Calculations on Zr2Ni2In in P4/mbm with r2SCAN yield a magnetic moment of 0.00 μB per atom.
Calculations on orthorhombic AlCr2CsSe4 in No. 22 with PBE yield a magnetic moment of 0.00 μB per atom.
With HSE06, we obtain for monoclinic samarium oxide in No. 12 (remark: 4f moments left out) a magnetic moment of 0.00 μB per atom.
With PBE, we obtain for hexagonal AgCaP in No. 189 a magnetic moment of 0.00 μB per atom.
Calculations on orthorhombic Cs2CuF4 in No. 64 with r2SCAN+rVV10 yield a magnetic moment of 0.14 μB per atom.
With HSEsol, we obtain for trigonal Br3Cl3Ra2Sn in No. 157 a magnetic moment of 0.00 μB per atom.
With r2SCAN, we obtain for monoclinic AgAsF6I2 in No. 10 a magnetic moment of 0.00 μB per atom.
Calculations on triclinic Hf3O8Zr in No. 1 with HSE06 yield a magnetic moment of 0.00 μB per atom.
With r2SCAN, we obtain for CsLuMnTe3 in Cmcm a magnetic moment of 0.00 μB per atom.
With r2SCAN+U, we obtain for trigonal Cd2MnO3 in No. 157 a magnetic moment of 0.00 μB per atom.
Calculations on monoclinic Co3CrI8 in No. 12 with r2SCAN+U+rVV10 yield a magnetic moment of 0.00 μB per atom.
Calculations on trigonal GeO6Te2 in No. 147 with PBE yield a magnetic moment of 0.00 μB per atom.
Calculations on monoclinic dysprosium oxide with r2SCAN (remark: 4f moments left out) yield a magnetic moment of 0.00 μB per atom.
With PBEsol, we obtain for Sc3Mn2P3 in P4/nmm (remark: the magnetic order is undecided) a magnetic moment of 0.44 μB per atom.
Calculations on Be2TcN3 in P63/mmc with r2SCAN yield a magnetic moment of 0.00 μB per atom.
Calculations on monoclinic Cu3Li3O8V2 in No. 6 with r2SCAN yield a magnetic moment of 0.00 μB per atom.
Calculations on orthorhombic LiMgP in No. 62 with r2SCANh yield a magnetic moment of 0.00 μB per atom.
Calculations on orthorhombic cesium metaphosphate in No. 62 with PBE yield a magnetic moment of 0.00 μB per atom.
Calculations on tetragonal HfO6Ra2W in No. 127 with r2SCAN+U yield a magnetic moment of 0.00 μB per atom.
With PBE, we obtain for monoclinic As2CrMn in No. 11 a magnetic moment of 0.00 μB per atom.
Calculations on Ba2SmWO6 in Fm-3m with PBE (remark: 4f moments left out) yield a magnetic moment of 0.00 μB per atom.
Calculations on NdSbO4 in P21/c with r2SCAN+rVV10 (remark: 4f moments left out) yield a magnetic moment of 0.00 μB per atom.
Calculations on orthorhombic AlMnTi in No. 74 with r2SCAN yield a magnetic moment of 0.56 μB per atom.
With r2SCAN+rVV10, we obtain for monoclinic BF2H2KO2 in No. 9 a magnetic moment of 0.00 μB per atom.